HSE06 predicts that Na1 Nb1 O2 [P6₃/mmc] has a calculated direct band gap of 2.42 eV. HSE06 gives Tl₂PtCl₆ (thallium chloroplatinate) [Fm3̄m] a calculated direct band gap of 2.59 eV. HSE06 predicts that B1 H1 O1 [R32] has a calculated direct band gap of 7.21 eV. r²SCAN predicts that K1 O6 Ta1 W1 [R3] (treated as non-magnetic) has a calculated direct band gap of 4.43 eV.